First-principles data

At the r2SCAN meta-GGA level, scandium aluminum nitride (Sc3Al2N4) in R-3m shows a net moment of 0.00 μB per atom.
According to r2SCAN meta-GGA, Cr1 H2 O1 Rb1 in R-3m has a net moment of 0.00 μB per atom.
According to r2SCAN meta-GGA, cerium iron boride (CeFeB2) in Pnma has a net moment of 0.00 μB per atom.
According to r2SCAN+U, scandium chromium fluoride (ScCrF6) in Imma has a net moment of 0.00 μB per atom.